Computed values

## Mg4SiS6 in Cc
the RPA on a reaction (on r2SCAN's orbitals) results
energy required to release solid sulfur (RPA): 1.05 eV per S atom

## Mg4HgS5 in I4/m, reaction: release_S
the RPA on a reaction (on r2SCAN's orbitals) results
energy required to release solid sulfur (RPA): -0.26 eV per S atom

## Cu2KS3 in Cmcm
the RPA on a reaction (on r2SCAN's orbitals) results
energy required to release solid sulfur (RPA): -0.23 eV per S atom

## Cd4HgS5 in R3m
the RPA on a reaction (on r2SCAN's orbitals) results
energy required to release solid sulfur (RPA): 0.35 eV per S atom